Calculations on TiHfCN [R3m] (under +1.5% shear between [1-100] and [0001]) with GGA-PBEsol yield a near-Fermi-level density of states (DOS, window half-width ≈ 0.2 eV) of 0.295 states/eV per atom, an average vF of 6.701 10⁵ m/s, a ΔE vs. the undeformed cell of 1.591 meV atom⁻¹ and a shear stress τ of 3.141 GPa.

With GGA-PBE, we obtain for Ta2NbCN2 [Pm] a near-Fermi-level density of states (DOS, window half-width ≈ 0.2 eV) of 0.225 states/eV per atom.